Calculated properties

Formula & Space group & Case & Functional & Remark & E − E(C2 order, 46% unlike pairs) [meV/atom] \\
\hline
Ag2B2S3Se & P1, triclinic & P1 order with 40% unlike pairs & optB88-vdW & doubtful: it includes the strain energy of another functional's geometry & 3.939 \\